{"formula": "amorphous In-Ga oxide (In:Ga = 1:1)", "case": "O atom (neighbours Ga at 1.88 Å (which has 4 O), In at 2.05 Å (4 O), In at 2.13 Å (5 O)), defect-free, quenched sample 7", "xc": "LAK ΔSCF on r²SCAN geometries", "remark": "not checked against measurements; a learned potential made the glass", "core-electron binding energy shift ΔCEBE of O 1s from the O mean in the defect-free film [eV]": 0.55}
{"formula": "Al2O3/In0.5Ga0.5As(001) stack (As-terminated substrate)", "case": "added O atom (bonded to 1 H at 0.97 Å, 1 Al at 1.83 Å and 1 As at 2.00 Å; 0.2 Å into the In0.5Ga0.5As from the interface) at an As dangling bond (backed by one Al, one Ga and one In) with added OH (charge 0; 0.6 Å into the In0.5Ga0.5As from the interface) in a stack", "xc": "HSE06 ΔSCF", "remark": "atoms' shifts narrowly missed their lab check; one small model of the interface; the alloy is an ordered stand-in; includes this model's interface dipole", "O 1s CLS vs. mean BE inside defect-free a-Al2O3 [eV]": 0.23}
{"formula": "amorphous mixed oxide of indium, gallium and zinc in the atomic proportions 5:1:6", "case": "O atom (of a hydroxyl; neighbours Zn at 2.04 Å (which has 4 O), Zn at 2.22 Å (5 O), In at 2.52 Å (6 O); H at 0.970 Å; 0.97 Å from the defect) at interstitial H (charge +1; as a hydroxyl; nearest metals Zn at 2.4 Å, Ga at 2.6 Å, Zn at 2.6 Å, Zn at 2.7 Å and In at 2.8 Å)", "xc": "LAK ΔSCF on r²SCAN geometries", "remark": "a learned potential made the glass; without the cell's charged background, about 0.2 eV higher per unit of positive charge", "core-electron binding energy shift ΔCEBE of O 1s from the O mean in the defect-free film [eV]": 1.71}
{"formula": "amorphous InGaZnO4 (cooled at 270 K/ps)", "case": "O atom (neighbours Ga at 1.85 Å (which has 2 O), Ga at 1.92 Å (5 O), In at 2.16 Å (6 O); 2.54 Å from the defect) at an O vacancy with one H 2.7 Å away (charge -1; as H on metal; the missing O was bonded to 1 In, 1 Ga and 1 Zn; the metals nearest to the vacant site are In at 1.3 Å, Ga at 1.6 Å, Zn at 2.7 Å, In at 3.1 Å and Ga at 3.4 Å)", "xc": "r²SCAN ΔSCF", "remark": "not checked against measurements; a learned potential made the glass; metals trap two of the electrons, and in HSE06 such forms are almost never as stable as charge +1; without the cell's charged background, about 0.2 eV higher per unit of positive charge", "core-electron binding energy shift ΔCEBE of O 1s from the O mean in the defect-free film [eV]": 0.02}
{"formula": "a-In-Ga-O (cation ratio In:Ga = 1:2)", "case": "O atom (neighbours Ga at 1.90 Å (which has 4 O), Ga at 1.95 Å (4 O), Ga at 2.16 Å (5 O), In at 2.29 Å (6 O); 2.85 Å from the defect) at an O vacancy holding one H (charge -1; as H on metal; the missing O was bonded to 1 In and 2 Ga; nearest metals Ga at 1.5 Å, In at 1.6 Å, Ga at 2.3 Å, Ga at 3.3 Å and In at 3.4 Å)", "xc": "r²SCAN ΔSCF", "remark": "not checked against measurements; a learned potential made the glass; metals trap two of the electrons, and in HSE06 such forms are almost never as stable as charge +1; without the cell's charged background, about 0.2 eV higher per unit of positive charge", "core-electron binding energy shift ΔCEBE of O 1s from the O mean in the defect-free film [eV]": 0.41}
{"formula": "beta-Ga2O3", "sg": "C2/m, no. 12", "case": "lead replacing gallium, charge -1, on the Ga site with 6 O at 1.94 to 2.07 Å, atom: O with 2 Ga at 1.79 Å and 1 Pb at 2.28 Å, 2.3 Å from the defect", "xc": "HSE06 ΔSCF on r²SCAN geometries", "remark": "such values missed their lab check", "O 1s binding energy shift with respect to the corresponding site in the pristine bulk [eV]": -1.31, "O 1s XPS chemical shift vs. the mean of all oxygen sites in the defect-free crystal [eV]": -1.18}
{"formula": "4H-SiC", "sg": "P63mc", "case": "interstitial C next to interstitial O, 4H polytype, charge -2, on the C site with 4 Si at 1.88 to 1.90 Å, atom: O with 1 C at 1.44 Å and 3 Si at 1.86 to 2.01 Å, part of the defect", "xc": "r²SCAN ΔSCF", "remark": "such values missed their lab check", "O 1s core-level binding energy shift relative to substitutional O on the C site in charge state +2 [eV]": -3.83, "O 1s initial-state CLS vs. O_C (q = +2) [eV]": -4.38, "final-state contribution to the O 1s core-level shift relative to O on the C site in charge state +2 [eV]": 0.55}
{"formula": "amorphous In-Zn oxide (In:Zn = 5:1)", "case": "O atom (neighbours In at 2.08 Å (which has 6 O), In at 2.17 Å (6 O), In at 2.28 Å (5 O), In at 2.29 Å (6 O)), defect-free, quenched sample 7", "xc": "r²SCAN ΔSCF", "remark": "not checked against measurements; a learned potential made the glass", "core-electron binding energy shift ΔCEBE of O 1s from the O mean in the defect-free film [eV]": 0.12}
{"formula": "amorphous In-Ga-Zn oxide (In:Ga:Zn = 10:1:1)", "case": "O atom (of a hydroxyl; neighbours In at 2.12 Å (which has 5 O), Zn at 2.17 Å (4 O), In at 2.35 Å (6 O); H at 0.987 Å; 0.99 Å from the defect) at interstitial H (charge -1; as a hydroxyl; nearest metals In at 2.3 Å, Zn at 2.4 Å, In at 2.5 Å, In at 2.7 Å and In at 2.9 Å)", "xc": "r²SCAN ΔSCF", "remark": "a learned potential made the glass; it may ionize in a larger cell; metals trap two of the electrons, and in HSE06 such forms are almost never as stable as charge +1; includes a lasting rearrangement of the glass; without the cell's charged background, about 0.2 eV higher per unit of positive charge", "core-electron binding energy shift ΔCEBE of O 1s from the O mean in the defect-free film [eV]": 1.46}
{"formula": "GeO2/Ge(110) stack", "case": "O atom (bonded to 2 Ge at 1.73 to 1.79 Å with an angle of 134°; 3.4 Å from the defect's centre; 0.6 Å into the amorphous GeO2 from the interface) at a Ge dangling bond (backed by three Ge) (charge -1; 0.5 Å into the Ge from the interface) in a stack", "xc": "HSE06 ΔSCF", "remark": "atoms' shifts narrowly missed their lab check; one small model of the interface", "O 1s CLS vs. mean BE inside defect-free a-GeO2 [eV]": -1.49}
{"formula": "amorphous mixed oxide of indium, gallium and zinc in the atomic proportions 2:1:3", "case": "O atom (neighbours Zn at 1.98 Å (which has 4 O), Zn at 1.98 Å (4 O), Zn at 2.09 Å (4 O), In at 2.10 Å (5 O); 2.54 Å from the defect) at an O vacancy (charge +2; the missing O was bonded to 1 In, 1 Ga and 2 Zn; nearest metals Zn at 2.1 Å, Zn at 2.3 Å, In at 2.4 Å, Ga at 2.4 Å and Zn at 3.3 Å)", "xc": "r²SCAN ΔSCF", "remark": "not checked against measurements; a learned potential made the glass; without the cell's charged background, about 0.2 eV higher per unit of positive charge", "core-electron binding energy shift ΔCEBE of O 1s from the O mean in the defect-free film [eV]": 0.34}
{"formula": "a-Ga-Zn-O (cation ratio Ga:Zn = 5:1)", "case": "O atom (neighbours Ga at 1.87 Å (which has 5 O), Ga at 1.89 Å (6 O), Ga at 1.99 Å (4 O); 3.58 Å from the defect) at interstitial H (charge -1; as H on metal; nearest metals Ga at 1.6 Å, Zn at 2.0 Å, Ga at 3.1 Å, Zn at 3.1 Å and Zn at 3.2 Å)", "xc": "HSE06 ΔSCF on r²SCAN geometries", "remark": "not checked against measurements; a learned potential made the glass; usually not the lowest form at this charge; includes a lasting rearrangement of the glass; without the cell's charged background, about 0.2 eV higher per unit of positive charge", "core-electron binding energy shift ΔCEBE of O 1s from the O mean in the defect-free film [eV]": -0.73}
{"formula": "HfO2/SiO2 on strained Si0.75Ge0.25(001) lattice-matched in plane to Si", "case": "O atom (bonded to 1 Si at 1.60 Å and 1 Hf at 1.93 Å with an angle of 130°; 2.8 Å from the defect's centre; 2.4 Å into the amorphous SiO2 from the SiO2/HfO2 interface nearest the channel's lower face) at interstitial H (charge -1; 2.0 Å into the amorphous SiO2 from the Si0.75Ge0.25/SiO2 interface at the channel's lower face) in a stack", "xc": "r²SCAN ΔSCF on HSE06 geometries", "remark": "atoms' shifts narrowly missed their lab check; one small model of the interface; the alloy is an ordered stand-in; atoms move off their sites", "change in the same atom's O 1s binding energy on introducing the defect [eV]": -0.41}
{"formula": "a-In-Ga-O (cation ratio In:Ga = 3:1)", "case": "O atom (neighbours In at 2.02 Å (which has 4 O), In at 2.12 Å (5 O), In at 2.13 Å (6 O); 3.0 Å from the defect) at an O vacancy holding one H (charge +1; as H on metal; the missing O was bonded to 3 In and 1 Ga; nearest metals In at 2.0 Å, In at 2.4 Å, Ga at 2.5 Å, In at 2.6 Å and In at 2.8 Å)", "xc": "LAK ΔSCF on r²SCAN geometries", "remark": "not checked against measurements; a learned potential made the glass; includes a lasting rearrangement of the glass; without the cell's charged background, about 0.2 eV higher per unit of positive charge", "core-electron binding energy shift ΔCEBE of O 1s from the O mean in the defect-free film [eV]": -0.39}
{"formula": "pristine palladium (111) substrate", "case": "O atom (bonded to C, and to Pd of the surface) of intact adsorbed Mo(CO)6, adsorbate coverage of 0.95 per nm²", "xc": "r²SCAN ΔSCF on r²SCAN+rVV10 geometries", "remark": "not checked against measurements; at best metastable, as a reacted form is lower", "O 1s XPS chemical shift (work function of the adsorbate-free surface added) from O bound to C in gas-phase molybdenum hexacarbonyl [eV]": -3.75, "initial-state part of the O 1s shift (relative to O bonded to C in gaseous hexacarbonylmolybdenum, after adding the adsorbate-free surface's work function) [eV]": -0.69, "final-state (screening) part of the O 1s shift (relative to O bonded to C in gaseous hexacarbonylmolybdenum, after adding the adsorbate-free surface's work function) [eV]": -3.06}
{"formula": "orthorhombic Hf0.5Zr0.5O2(100) slab supported on non-crystalline SiO2", "case": "O atom (bonded to 1 Si at 1.65 Å, 1 Hf at 2.08 Å and 1 Zr at 2.31 Å; 3.2 Å from the defect's centre; 0.9 Å into the orthorhombic Hf0.5Zr0.5O2 from the interface) at an O vacancy (charge +2; 1.9 Å into the amorphous SiO2 from the interface) in a stack", "xc": "r²SCAN ΔSCF on HSE06 geometries", "remark": "atoms' shifts narrowly missed their lab check; one small model of the interface; the alloy is an ordered stand-in; includes a wider rearrangement of the stack; atoms move off their sites; the defect has rebonded away from its first site", "change in the same atom's O 1s binding energy on introducing the defect [eV]": 1.44}
{"formula": "pristine GaAs(110)", "case": "O atom (bonded to O, and to 2 Ga of the surface) of intact adsorbed O3, adsorbate coverage of 0.74 per nm²", "xc": "r²SCAN ΔSCF on r²SCAN+rVV10 geometries", "remark": "not checked against measurements; at best metastable, as a reacted form is lower; a bond of the surface opens; less sure, as electrons probably drifted into a level that the hole pulls down", "O 1s core-level shift (CLS) from O bonded to O in the free O3 molecule [eV]": -5.10, "final-state part of ΔBE(O 1s) vs. O bonded to O in O3(g) [eV]": -4.15}
{"formula": "Al2O3 film on the Al0.25Ga0.75N(0001) substrate", "case": "O atom (bonded to 1 Ga at 1.85 Å and 2 Al at 1.85 to 1.89 Å; 2.9 Å from the defect's centre; 0.9 Å into the amorphous Al2O3 from the interface at the Ga face (0001) of Al0.25Ga0.75N) at an N vacancy with added F (charge +2; 1.4 Å into the Al0.25Ga0.75N from the interface at the Ga face (0001) of Al0.25Ga0.75N) in a stack", "xc": "HSE06 ΔSCF", "remark": "atoms' shifts narrowly missed their lab check; one small model of the interface; the glass has partly ordered", "change in the same atom's O 1s binding energy on introducing the defect [eV]": 1.19}
{"formula": "pristine β-Si3N4(10-10)", "case": "O atom (bonded to H and C, and to Si of the surface) of intact adsorbed EtOH, adsorbate coverage of 0.76 per nm²", "xc": "PBEsol ΔSCF on r²SCAN+rVV10 geometries", "remark": "not checked against measurements; a bond of the surface opens", "O 1s binding energy shift referenced to O bonded to H and C in gaseous ethanol [eV]": 2.87}
{"formula": "OH-terminated m-HfO2(-111) (terminal OH: 2.3 nm⁻², bridging OH: 2.3 nm⁻²)", "case": "O atom (in C10H14IrO4; bonded to C and Ir; one of 3 alike) of the adsorbed product of the step O-H* + Ir(acac)3 → O-Ir(acac)2* + Hacac, adsorbate coverage of 0.76 per nm²", "xc": "HSE06 ΔSCF on r²SCAN+rVV10 geometries", "remark": "not checked against measurements; the product may have lower forms", "core-level O 1s binding-energy shift (relative to O bonded to C and Ir in gaseous Ir(acac)3) [eV]": 0.33}
{"formula": "pristine platinum (111) substrate", "case": "O atom (bonded to H, and to 2 Pt of the surface) of intact adsorbed OH, adsorbate coverage of 0.94 per nm²", "xc": "RPBE ΔSCF on r²SCAN+rVV10 geometries", "remark": "not checked against measurements", "shift in O 1s core ionisation energy (binding energy plus adsorbate-free surface work function) relative to oxygen attached to 2 H in H2O gas [eV]": -3.87}
{"formula": "a-In-Ga-O (cation ratio In:Ga = 1:5)", "case": "O atom (neighbours Ga at 1.82 Å (which has 4 O), Ga at 1.85 Å (4 O), Ga at 1.91 Å (4 O); 2.44 Å from the defect) at an O vacancy (charge +2; the missing O was bonded to 3 Ga; nearest metals Ga at 2.1 Å, Ga at 2.4 Å, Ga at 3.0 Å, Ga at 3.1 Å and Ga at 3.6 Å)", "xc": "HSE06 ΔSCF on r²SCAN geometries", "remark": "not checked against measurements; a learned potential made the glass; includes a lasting rearrangement of the glass; without the cell's charged background, about 0.2 eV higher per unit of positive charge", "core-electron binding energy shift ΔCEBE of O 1s from the O mean in the defect-free film [eV]": 0.87}
{"formula": "amorphous In-Ga-Zn oxide (In:Ga:Zn = 1:1:4)", "case": "O atom (of a hydroxyl; neighbours Ga at 1.87 Å (which has 4 O), Ga at 1.94 Å (5 O); H at 0.990 Å; 0.99 Å from the defect) at interstitial H (charge +1; as a hydroxyl; nearest metals Zn at 2.3 Å, Ga at 2.4 Å, Zn at 2.5 Å, Ga at 2.6 Å and Zn at 3.1 Å)", "xc": "LAK ΔSCF on r²SCAN geometries", "remark": "a learned potential made the glass; includes a lasting rearrangement of the glass; without the cell's charged background, about 0.2 eV higher per unit of positive charge", "core-electron binding energy shift ΔCEBE of O 1s from the O mean in the defect-free film [eV]": 1.78}
{"formula": "amorphous Al2O3 capped with amorphous ZrO2", "case": "O atom (bonded to 3 Zr at 2.06 to 2.15 Å; 2.4 Å from the defect's centre; 1.2 Å into the amorphous ZrO2 from the interface) at an O vacancy (charge 0; 0.9 Å into the amorphous Al2O3 from the interface) in a stack", "xc": "HSE06 ΔSCF", "remark": "atoms' shifts narrowly missed their lab check; one small model of the interface; includes a wider rearrangement of the stack", "O 1s CLS vs. mean BE inside defect-free a-ZrO2 [eV]": -0.01}
{"formula": "Al2O3 on In-terminated InP(001)", "case": "O atom (bonded to 1 P at 1.70 Å and 2 Al at 1.93 to 1.94 Å; bonded to the added P; 0.9 Å into the amorphous Al2O3 from the interface) at P on In's site (charge 0; 0.4 Å into the InP from the interface) in a stack", "xc": "HSE06 ΔSCF", "remark": "atoms' shifts narrowly missed their lab check; one small model of the interface; this charge may be bound only by the small cell", "change in the same atom's O 1s binding energy on introducing the defect [eV]": 1.26}
{"formula": "a-Ga-Zn-O (cation ratio Ga:Zn = 1:1)", "case": "O atom (neighbours Ga at 1.85 Å (which has 4 O), Ga at 1.94 Å (4 O), Ga at 2.00 Å (5 O), Zn at 2.13 Å (4 O); 3.28 Å from the defect) at an O vacancy (charge +2; the missing O was bonded to 2 Ga and 1 Zn; nearest metals Ga at 2.7 Å, Ga at 3.2 Å, Ga at 3.3 Å, Zn at 3.4 Å and Ga at 3.5 Å)", "xc": "HSE06 ΔSCF on r²SCAN geometries", "remark": "not checked against measurements; a learned potential made the glass; includes a lasting rearrangement of the glass; without the cell's charged background, about 0.2 eV higher per unit of positive charge", "core-electron binding energy shift ΔCEBE of O 1s from the O mean in the defect-free film [eV]": 1.04}
{"formula": "a-In-Ga-O (cation ratio In:Ga = 2:1)", "case": "O atom (neighbours Ga at 1.99 Å (which has 4 O), In at 2.16 Å (5 O), In at 2.20 Å (5 O), In at 2.28 Å (4 O); 3.99 Å from the defect) at an O vacancy (charge 0; the missing O was bonded to 3 In; nearest metals In at 1.7 Å, In at 2.0 Å, In at 2.2 Å, In at 3.2 Å and In at 3.3 Å)", "xc": "r²SCAN ΔSCF", "remark": "not checked against measurements; a learned potential made the glass", "core-electron binding energy shift ΔCEBE of O 1s from the O mean in the defect-free film [eV]": 0.51}
{"formula": "SiO2 on 4H-SiC(11-20)", "case": "O atom (bonded to 1 C at 1.45 Å and 1 Si at 1.68 Å with an angle of 118°; 2.3 Å from the defect's centre; 0.5 Å into the amorphous SiO2 from the interface) at an O vacancy (charge 0; 0.6 Å into the amorphous SiO2 from the interface) in a stack", "xc": "PBEsol ΔSCF on HSE06 geometries", "remark": "atoms' shifts narrowly missed their lab check; one small model of the interface", "O 1s CLS vs. mean BE inside defect-free a-SiO2 [eV]": -0.91, "initial-state part of ΔEB(O 1s) w.r.t. the mean EB of interior sites in amorphous SiO2 with the defect absent [eV]": 0.43, "O 1s CLS, screening part (ref. mean line inside defect-free a-SiO2) [eV]": -1.34}
{"formula": "Si(100)-2×1 surface saturated with H–Si–Si–OH dimers, all oriented the same way within a row", "case": "O atom (in O2S; bonded to S, and to Si of the surface; one of 2 alike) of reacted SO2 (inserted into a surface Si-Si bond), adsorbate coverage of 0.85 per nm²", "xc": "r²SCAN ΔSCF on r²SCAN+rVV10 geometries", "remark": "not checked against measurements; the surface is metastable, as it has a lower form; other products may be lower", "EB(O 1s) − EB(O 1s, O bonded to S in SO2 gas) [eV]": -3.23, "initial-state term of ΔEB(O 1s) relative to O attached to S in SO2 gas [eV]": -0.63, "final-state relaxation contribution to the O 1s chemical shift from oxygen bonded to sulfur in the free SO2 molecule [eV]": -2.60}
{"formula": "1L MoS2 covered by amorphous HfO2", "case": "O atom (bonded to 2 Hf at 1.92 to 1.96 Å with an angle of 137°; 4.7 Å from the defect's centre; 6.5 Å into the amorphous HfO2 from the other interface) at an O vacancy (charge 0; 5.1 Å into the amorphous HfO2 from the interface) in a stack", "xc": "PBEsol ΔSCF on HSE06+D3(BJ) geometries", "remark": "atoms' shifts narrowly missed their lab check; one small model of the interface", "change in the same atom's O 1s binding energy on introducing the defect [eV]": 0.00, "O 1s binding-energy shift excluding final-state screening, vs. the same atom with no defect [eV]": 0.02, "final-state relaxation contribution to the O 1s BE shift vs. the same atom with no defect [eV]": -0.02}
{"formula": "bare θ-TaN(0001), ending in Ta", "case": "O atom (in CH2O; bonded to H and C, and to Ta of the surface) of reacted HCOOH (split into CH2O (on Ta) and O (on Ta)), adsorbate coverage of 1.12 per nm²", "xc": "r²SCAN ΔSCF on r²SCAN+rVV10 geometries", "remark": "not checked against measurements; the surface is metastable, as it has a lower form; other products may be lower", "O 1s CLS with the bare substrate's work function added, vs. gaseous HCOOH (O site bonded to H and C) [eV]": -2.95, "initial-state part of the O 1s shift (relative to O bonded to H and C in gaseous HCOOH, after adding the adsorbate-free surface's work function) [eV]": 1.01, "final-state (screening) part of the O 1s shift (relative to O bonded to H and C in gaseous HCOOH, after adding the adsorbate-free surface's work function) [eV]": -3.96}
{"formula": "m-phase ZrO2(010) film between TiN(001) contacts with 5.5 added oxygen atoms per square nanometer", "case": "O atom (bonded to 3 Zr at 2.10 to 2.26 Å and 1 Y at 2.25 Å; bonded to the added Y; 4.5 Å into the monoclinic ZrO2(010) from the electrode's outer plane) at Y on Zr's site (2.9 Å into the monoclinic ZrO2(010) from the electrode's outer plane) in a stack", "xc": "LAK ΔSCF on r²SCAN geometries", "remark": "atoms' shifts narrowly missed their lab check; one small model of the interface; the shift's zero is unsure by a few tenths of an eV", "O 1s core-level binding-energy shift ΔEB from the mean peak position 3 to 5.5 Å from the metal in monoclinic ZrO2(010) with the defect absent [eV]": 0.20}